First-principles data

crystal & system & functional & remark & E$_{removal}$ (neutral F to infinite separation, unrelaxed) [eV] \\
\hline
amorphous HfO2 with 6.7 OH per nm², then modified (added HF: 0.8 per nm²) & recoil ejection of F from the surface, F recoil perpendicular to and away from the surface, site 0.48 Å below the outermost atom, 1 F–Hf surface bond, cell area 1.19 nm², 0 K & PBEsol on r²SCAN geometries & not checked against measurements; a learned potential made the glass & 7.61 \\
fluorine-modified silicon (100) (starting surface: clean, p(2×2) asymmetric dimers, amount added: 16.9 atoms/nm²) & recoil ejection of F from the surface, PKA: outermost F with 1 F–Si bond to the surface, direction: outward normal, cell: 1.18 nm², temperature: 0 K & r²SCAN+rVV10 on r²SCAN geometries & the same calculation in r2SCAN missed its lab check on differences between elements' cohesive energies & 6.75 \\